Computed values

ωB97M-V/C-PCM//B3LYP-D4 run on Ta-N cleavage by aqueous OH⁻ etchant on surface-oxidized Ta nitride (surface cluster model TaO(OH)₂-NHTaO(OH)₂), hydrolysis reaction, 3 additional explicit waters, etchant concentration 1 mol/L (remark: this method missed its lab check; includes the metal's uptake of water; the metal may hold too few waters; forms with a further bridge, which can be much lower, were left out) finished: Gibbs energy of the reactant complex relative to the separated reactants (25 °C) = -188.2 kJ/mol, Gibbs energy of the transition state relative to the separated reactants (Ta-N breaks, 25 °C) = -161.7 kJ/mol, Gibbs energy of the product complex relative to the separated reactants (25 °C) = -170.0 kJ/mol
HSE06-D3(BJ)//r²SCAN+rVV10 with a ωB97M-V cluster correction run on single-silanol-terminated (101) surface of α-cristobalite SiO₂ with a hydroxyl density of 4.9 nm⁻², etch step (*CH2)SiF2(CH3) + HF(g) + NH3(g) → *CH3 + NH3(g) + SiF3(CH3)(g) (HF breaking the last Si-C back bond, with NH3 as the proton's relay), 1.63 nm² surface cell (remark: not checked against measurements) finished: reaction energy (from the separated reactants to the separated products) = -1.10 eV, reaction energy (from the separated reactants to the adsorbed products, before desorption) = -2.10 eV, desorption energy of both gaseous products = 1.00 eV
r²SCAN+rVV10 run on AlCl₃ on Cl-terminated Si(111), all top-layer Si dangling bonds capped by Cl, molecularly adsorbed at 0.87 per nm² finished: net Bader charge on the adsorbate = 0.01 e, vacuum level shift on adsorption = 0.16 eV
DD-PBE0 on HSE06 geometries run on beta-Si3N4 in P63/m, Ti on Si's site next to a vacancy of N, charge -2, spin 1/2, on the N site with 3 Si at a mean 1.74 Å, about Cs symmetry, nucleus: Si with 4 N at 1.67 to 1.76 Å, 3.2 Å from the atom with the most spin, mean of 2 alike finished: net spin on the atom (in its Voronoi cell) = 0.001 electrons
ωB97M-V/SMD//B3LYP-D4 run on Y–O bond rupture upon OH⁻ attack on the Y-silicate model compound Y(OH)₂(H₂O)-OSi(OH)₃ in aqueous media, hydrolysis reaction, 3 additional explicit waters, etchant concentration 1 mol/L (remark: this method missed its lab check; the change with temperature is unreliable; the metal has fewer neighbors than in many solids, so may react far more easily than its film; the metal may hold too few waters; ωB97M-V's barriers on metals are below measured ones; forms with a further bridge, which can be much lower, were left out) finished: Gibbs energy barrier at 80 °C (largest rise from the reactants or any minimum reached first) = 38.6 kJ/mol, log10 of the Eyring rate per bond in s⁻¹ (80 °C, 1 mol/L of etchant) = 7.2
rev-vdW-DF2//r²SCAN+rVV10 run on amorphous HfO2 with 6.7 OH per nm², reaction O-H* + HfI4 → O-HfI3* + HI at a full inhibitor layer of trimethoxy(propyl)silane (bound by Si(nPr)(OMe)3 + H* → SiC5H13O2* + CH4O; 2.5 per nm²), 1.19 nm² cell (remark: not checked against measurements; one patch of a glass that a learned potential made) finished: reaction energy (from the separated reactants to the adsorbed products) = -0.49 eV
PBEsol run on Bi3 cluster on Ru(0001), lowest-energy structure found, unreacted with the surface (remark: the same calculation in r2SCAN+rVV10 missed its lab check) finished: binding energy per atom against isolated adatoms (positive if bound) = 0.07 eV, energy to detach one atom as an isolated adatom = 0.11 eV, binding energy per atom against free atoms (positive if bound) = 4.65 eV
r²SCAN+rVV10 run on bare W(110), reaction Hf(NMe2)4 → C8H23HfN4* + H* (by C-H scission; Hf(NMe2)4 = tetrakis(dimethylamido)hafnium) at a full inhibitor layer of trimethylamine (bound by NMe3 → C3H8N* + ½ H2; 3.4 per nm²), less one molecule per cell,, 1.48 nm² cell finished: reacting C-H distance at the transition state = 1.45 Å, reacting H-W distance at the transition state = 1.80 Å, reacting C-W distance at the transition state = 2.44 Å
transition-state theory on rev-vdW-DF2//r²SCAN+rVV10 run on Si(001)-(2×1):H surface, apart from the reacting sites, reaction Si3H8(g) → SiH(SiH3)2* + H* (dissociative adsorption) at the two atoms of one dimer (bare Ge and bare Ge), 2.36 nm² surface cell (remark: r2SCAN+rVV10 missed its lab check on barriers) finished: log10 of the rate of crossing the barrier in s⁻¹ (from the gas at 1 Torr, per free site, 400 °C) = 0.3, log10 of the rate of crossing the barrier in s⁻¹ (from the gas at 1 Torr, per free site, 600 °C) = 0.4, log10 of the rate of crossing the barrier in s⁻¹ (from the gas at 1 Torr, per free site, 800 °C) = 0.6, log10 of the rate of crossing the barrier in s⁻¹ (from the gas at 1 Torr, per free site, 1000 °C) = 0.7, log10 of the rate constant of crossing the barrier in s⁻¹ (from the adsorbed state, 400 °C) = 8.5, log10 of the rate constant of crossing the barrier in s⁻¹ (from the adsorbed state, 600 °C) = 9.3
harmonic transition-state theory on RPBE//rev-vdW-DF2 run on surface reaction Mo(NH)Br₃(ads) → Mo(NH)Br₂(ads) + Br(ads) on the Mo/N-terminated (001) plane of β-Mo₂N (remark: the program warned about an electronic state) finished: log10 of the forward rate constant in s⁻¹ (200 °C) = 10.0, log10 of the forward rate constant in s⁻¹ (300 °C) = 10.5, log10 of the forward rate constant in s⁻¹ (400 °C) = 10.8, log10 of the backward rate constant in s⁻¹ (300 °C, per site at unit coverages) = 11.7
ωB97M-V/C-PCM//B3LYP-D4 run on aqueous cleavage of the Si-N bond of Si(OH)-NH at a corner of the cage Si4(NH)6, whose other corners bear H (a cluster model of silicon nitride) by water, +3 explicit H2O, pure H2O, direct, no adduct (remark: this method missed its lab check; ωB97M-V's Si-N barriers are far below those from measured etch rates) finished: Gibbs energy barrier at 25 °C (largest rise from the reactants or any minimum reached first) = 65.4 kJ/mol, log10 of the Eyring rate per bond in s⁻¹ (25 °C, in pure water) = 1.3
r2SCAN run on amorphous form of InGaZnO₄, 14 O atoms (those within 4 Å of the defect) at interstitial H (charge -1; as H on metal; nearest metals Zn at 1.6 Å, Zn at 1.7 Å, In at 3.2 Å, In at 3.2 Å and Ga at 3.3 Å) (remark: not checked against measurements; a learned potential made the glass; usually not the lowest form at this charge; without the cell's charged background, about 0.2 eV higher per unit of positive charge) finished: mean initial-state O 1s binding-energy shift (relative to the same atoms without the defect) = -0.01 eV
detailed balance with unit sticking on optB88-vdW//rev-vdW-DF2 run on CH₂CHCCH adsorbate on a Mo/Si-terminated (110) slab of tetragonal MoSi₂ (remark: the same calculation in rev-vdW-DF2 missed its lab check on binding energies) finished: log10 of the desorption rate constant in s⁻¹ (200 °C) = -14.1, log10 of the desorption rate constant in s⁻¹ (300 °C) = -8.2, log10 of the desorption rate constant in s⁻¹ (400 °C) = -4.0
r2SCAN run on amorphous In-Zn oxide (In:Zn = 1:1), O atom (bonded to 2 In and 2 Zn; 3.60 Å from the defect) at interstitial H (charge +1; as a hydroxyl; nearest metals Zn at 2.2 Å, Zn at 2.3 Å, In at 2.4 Å, Zn at 2.8 Å and In at 2.9 Å) (remark: not checked against measurements; a learned potential made the glass; without the cell's charged background, about 0.2 eV higher per unit of positive charge; with the core hole its sign may differ) finished: initial-state O 1s binding-energy shift (relative to its element's mean in the defect-free film) = 0.08 eV, initial-state O 1s binding-energy shift (relative to the same atom without the defect) = 0.12 eV
ωB97M-V without VV10//ωB97X-D3(BJ) run on gaseous GeEt, name: ethylgermanium finished: dipole moment = 0.80 D
r²SCAN+rVV10 run on free-standing ZrO₂ slab (parent phase: polar orthorhombic Pca21, orientation: (100), cation layers: 6), polar axis along c, in-plane lattice parameters relaxed, areas refer to the as-cut cell, clean surfaces (remark: not checked against measurements; the film left that phase as it relaxed, and what it became depends on the search) finished: effective coordination number in cation layer 1 (counted from the surface, mean of both faces) = 5.1, effective coordination number in cation layer 2 (counted from the surface, mean of both faces) = 6.2, effective coordination number in cation layer 3 (counted from the surface, mean of both faces) = 6.6
DD-RSH-CAM run on ordered inverse spinel zinc orthostannate in P4₁22, substitutional Au impurity at the Zn site, Wyckoff position 4c, coordinated by 4 O at an average distance of 1.99 Å (remark: this method missed its lab check on levels) finished: zero phonon line (hole capture at charge -1) = 3.00 eV, relaxation energy (hole capture at charge -1) = 0.86 eV, mean phonon energy (hole capture at charge -1) = 61 meV, lower bound on the Huang Rhys factor (hole capture at charge -1) = 14.0, classical barrier to nonradiative capture (hole capture at charge -1) = 1.33 eV, emission peak if radiative (hole capture at charge -1) = 2.14 eV
PBE0-D3(BJ) run on gaseous [Mg(iBu)2]2 finished: shortest Mg-C distance (centre to ligand) = 2.100 Å, longest Mg-C distance (centre to ligand) = 2.276 Å, intrinsic atomic orbital charge on the central Mg = 1.43 e, Bader charge on the central Mg = 1.62 e, distance between the two central atoms = 2.710 Å
r2SCAN run on interstitial H near the interface of SiO2 on Si0.5Ge0.5(001) strained to Si, 1.8 Å into the amorphous SiO2 from interface 1, bonded to 1 Si at charge +1, bonded to 1 Si at charge -1 (remark: one site in one model; one charge is only metastable; the same calculation in HSE06 missed its lab check) finished: transition level above valence band of Si0.5Ge0.5 (+1/0) = -0.37 eV
r²SCAN+rVV10 run on (0001) slab of AlN in the wurtzite structure between the SrO faces of shorted SrVO₃(001) electrodes, 8 cation planes thick, cubic perovskite SrVO3 strained to fit the film, single domain, planes counted from the interface that the polarization points away from (remark: not checked against measurements; an electrode reconstructed; an interface reacted) finished: mean cation Bader charge in cation plane 7 = 2.40 e, mean cation Bader charge in cation plane 8 = 2.31 e
harmonic transition-state theory on r²SCAN+rVV10//rev-vdW-DF2 run on formation of RhCl₂* and SiH₃Cl* from RhCl₃* and SiH₃* on the Si-terminated (011) facet of MnP-type RhSi (b < a < c setting) (remark: the same calculation in rev-vdW-DF2 missed its lab check on barriers; further bonds break past the saddle) finished: log10 of the forward rate constant in s⁻¹ (200 °C, per site at unit coverages) = 9.7, log10 of the forward rate constant in s⁻¹ (300 °C, per site at unit coverages) = 10.5, log10 of the forward rate constant in s⁻¹ (400 °C, per site at unit coverages) = 11.0, log10 of the backward rate constant in s⁻¹ (300 °C, per site at unit coverages) = 13.1
r²SCAN+rVV10//rev-vdW-DF2 run on CCHCH₂CCCHCHC* on Ir(211) (remark: the same calculation in rev-vdW-DF2 missed its lab check) finished: formation energy (against CH4(g) and H2(g)) = 7.76 eV
r²SCAN+rVV10 run on P42/nmc tetragonal ZrO₂, Tm on 18.8% of cation sites, compensating O vacancies on 4.69% of O sites, cell and ions relaxed to zero stress, single Zr₂₆Tm₆O₆₁ SQS cell (remark: not checked against measurements; nearer to cubic than to tetragonal) finished: mean optical permittivity = 4.88
ωB97X-D3(BJ) run on gaseous MoH2F⁺, quintet, rearranged, cation of: fluorodihydridomolybdenum finished: Hirshfeld charge on the Mo atom = 1.07 e, Hirshfeld charge on each H atom = 0.08 e, Hirshfeld charge on the F atom = -0.23 e, Hirshfeld spin population on the Mo atom = 3.73, Hirshfeld spin population on each H atom = 0.05, Hirshfeld spin population on the F atom = 0.17